formula; symmetry; system; functional; remark; result
Sc4SbTe3; I4/mmm; (100) surface, 5.8 Å film; r2SCAN+SOC; doubtful; density of states within about 0.2 eV of the Fermi energy 0.669 states/eV per atom
tetragonal Sc₄TiSb₅; I4/mmm; -; vdW-DF2; -; density of states within about 0.2 eV of the Fermi energy 0.456 states/eV per atom
Hf2Te; C2/m; (100) surface, 15.1 Å film; DFT-r2SCAN; -; density of states within about 0.2 eV of the Fermi energy 0.652 states/eV per atom
orthorhombic TaWN₂; Cmc2₁; -; BEEF-vdW; -; density of states within about 0.2 eV of the Fermi energy 0.438 states/eV per atom
cubic HgTl; Pm3̄m; -; DFT-PBEsol; -; "density of states within about 0.2 eV of the Fermi energy 0.490 states/eV per atom; avg. Fermi velocity vF 11.75 10⁵ m/s"
monoclinic Sr₂NiGe₂; C2/m; -; DFT-HSE06; -; density of states within about 0.2 eV of the Fermi energy 0.506 states/eV per atom
(101̄0)-oriented hexagonal Y₂RhGa₃ surface; P6₃/mmc; 14.2 Å film; r2SCAN+rVV10; -; density of states within about 0.2 eV of the Fermi energy 0.429 states/eV per atom
(010)-oriented orthorhombic TiMnSb surface; Pnma; 7.6 Å film; DFT-PBEsol; doubtful; "density of states within about 0.2 eV of the Fermi energy 0.878 states/eV per atom; spin polarization near the Fermi level -30.07 %; largest local magnetic moment (spin contribution) 3.120 Bohr magnetons"